Computed values

| Crystal | Symmetry | Case | Theory | Electronic density of states near the Fermi level (within about 0.4 eV) [states/eV per atom] |
|---|---|---|---|---|
| Sc6PtBi2 | P31m, trigonal | neutral interstitial scandium, 27-atom cell | OFR2 | 0.950 |